{"formula": "A15 V3Ge", "xc": "vdW-DF3-opt1", "calculated Eg [eV]": 0.00, "measured": "band gap 0 eV (A15, a metal, no gap)"}